According to PBEsol ΔSCF on r2SCAN+rVV10 geometries, a surface Zr atom (bonded to 6 O, and to Cl of the adsorbate; 1.3 Å below the adsorbate-free surface's top heavy atom) beside the adsorbed product of the step O-H* + AlMe2Cl → O-AlMeCl* + CH4 on hydroxylated monoclinic ZrO₂ (1̄11) facet with 4.5 μ-OH groups per nm² (coverage 0.75 per nm²) (remark: its lab check passed, but had no case like this; its calibration, in a metal, may not carry over; the product may have lower forms; less sure for a transition metal in a compound) has a binding energy E_b of the zirconium 3d5/2 level with respect to the vacuum level of the surface without adsorbates (calibrated to one measured line) of 186.16 eV.